crystal; symmetry; system; method; remark; result; experiment
Gd2(CN2)NI (041) surface; Cmmm; -; DFT (r2SCAN); -; surface energy 0.74 J/m²; -
Sc4As3Te; Cmmm; (010) surface; DFT (r2SCAN); on the ScAs side of (010), N next to Sc, H to As and Sc; "barrier to splitting adsorbed NH3 in r2SCAN 1.48 eV; barrier to splitting gaseous NH3 in r2SCAN 0.36 eV; energy of NH3's fragments side by side in r2SCAN 0.32 eV; transition-state energy for splitting NH3 in r2SCAN 0.359 eV"; -
La7LuTa8O8N16; Cm; -; hybrid DFT (HSE06); -; net magnetic moment 0.00 μB per atom; -
Cu4TiS4; I-42m; -; r2SCAN+rVV10; -; "shear modulus 40 GPa; Young's modulus 104 GPa"; -
Hf2TcPd; Fm-3m; -; DFT (r2SCAN); -; formation energy -0.63 eV per atom; -
FeCo4Ni8; C2/m; neutral nickel vacancy (V_Ni), Ni-rich; DFT (r2SCAN); -; formation energy 1.65 eV; -
HfTa7Nb8C16; P-1; -; DFT (r2SCAN); -; "density 10.97 g/cm³; energy above competing phases 16 meV/atom; cohesive energy 8.05 eV/atom; states at Fermi level 0.31 per eV per atom"; -
15R-zinc sulfide; -; -; hybrid DFT (HSE06); -; calculated band gap 3.48 eV; ZnS (phase not stated): band gap 3.6 eV (300 K)